First-principles data

We ran DFT (LDA) on a (110) slab of CuSnP2 (space group I-42d) (7.9 Å film) (remark: doubtful: it includes the strain energy of another functional's geometry) and found that its surface formation energy is 0.91 J/m^2.
We ran DFT (PBE) on a (110) slab of zinc-blende TlBi (7.4 Å film) and found that its surface formation energy is 0.20 J/m^2.
We ran DFT (PBEsol) on a (10-10) slab of ε-TaN (space group P-62m) (16.5 Å film) and found that its surface formation energy is 2.96 J/m^2.
We ran DFT (PBEsol) on a (110) slab of gamma-TiCu (8.8 Å film) and found that its surface formation energy is 2.29 J/m^2.
We ran DFT (PBEsol) on a (11-20) slab of FeCoSi4 (space group R-3m) (5.7 Å film) (remark: doubtful: it includes the strain energy of another functional's geometry) and found that its surface formation energy is 1.84 J/m^2.
We ran rigid-ion Morse (force field) on a (100) slab of rutile GeO2 (4.4 Å film) and found that its surface formation energy is 2.05 J/m^2.
We ran DFT (PBEsol) on a (010) slab of Ti2AlSi3 (space group Amm2) (3.6 Å film) and found that its surface formation energy is 2.24 J/m^2.
We ran DFT (PBE) on the (010) surface of Mo2C (space group Pbcn) (9.1 Å film) and found that its surface formation energy is 2.99 J/m^2.
When a (11-20) slab of RuCuAl4 (space group R-3m) (4.1 Å film) is calculated with PET-MAD-S 1.6 (machine-learned potential), the surface formation energy is 1.45 J/m^2.
When a (010) slab of Ga (space group Cmce) (7.7 Å film) is calculated with MS2 (remark: doubtful: it includes the strain energy of another functional's geometry), the surface formation energy is 0.94 J/m^2. Experiment gives Ga (Cmce) a mean surface energy of 0.77 J/m² (293 K).
We ran DFT (PBEsol) on a (010) slab of TiMo (space group Cmmm) (9.3 Å film) (remark: doubtful: it includes the strain energy of another functional's geometry) and found that its surface formation energy is 2.38 J/m^2.
We ran MACE-MPA-0 (machine-learned potential) on a (10-10) slab of h-ZrRuP (22.2 Å film) and found that its surface formation energy is 1.99 J/m^2.
We ran WC on a (100) slab of LiCu3 (space group I4/mmm) (9.1 Å film) (remark: doubtful: it includes the strain energy of another functional's geometry) and found that its surface formation energy is 1.30 J/m^2.
When a (11-20) slab of ordered In0.5Ga0.5Sb (space group P3m1) (8.9 Å film) is calculated with DFT (PBE) (remark: doubtful: it includes the strain energy of another functional's geometry), the surface formation energy is 0.30 J/m^2.
We ran DFT (LDA) on the (010) surface of In2Te2S (space group Cm) (4.3 Å film) (remark: doubtful: it includes the strain energy of another functional's geometry) and found that its surface formation energy is 0.34 J/m^2.
When a (010) slab of lautite (CuAsS) (7.5 Å film) is calculated with RPBE, the surface formation energy is 0.32 J/m^2.